First-principles data

## MgCo2AsP in Fmm2, Fmm2 order
HISS results
remark: doubtful: it includes the strain energy of another functional's geometry
energy relative to the I4mm ordering: -235.2 meV atom⁻¹

## Li2CaAsP in Cm
WC results
remark: doubtful: it includes the strain energy of another functional's geometry
energy relative to the I4mm ordering: -4.096 meV atom⁻¹

## SrCo<sub>2</sub>GeP in Cm, no. 8
LDA results
remark: doubtful: it includes the strain energy of another functional's geometry
energy relative to the I4mm ordering: -1.465 meV atom⁻¹

## Pt2Ni2AgRu3 in Pmm2
SG4 results
remark: doubtful: it includes the strain energy of another functional's geometry
energy relative to the I4mm ordering: -64.26 meV atom⁻¹

## VWMoPd in P4/nmm
r2SCAN+SOC results
remark: doubtful: it includes the strain energy of another functional's geometry
energy relative to the I4mm ordering: 45.45 meV atom⁻¹

## W<sub>2</sub>IrRh<sub>3</sub>Al<sub>2</sub> in Cmmm, no. 65
optB88-vdW results
remark: doubtful: it includes the strain energy of another functional's geometry
energy relative to the I4mm ordering: -0.202 meV atom⁻¹

## Ti<sub>3</sub>VMo<sub>4</sub>Pd<sub>4</sub> in P-1, no. 2
HSE results
remark: doubtful: it includes the strain energy of another functional's geometry
energy relative to the I4mm ordering: -3.374 meV atom⁻¹

## LaSnO<sub>2</sub>Br in Cm, no. 8
r²SCAN results
energy relative to the I4mm ordering: 25.31 meV atom⁻¹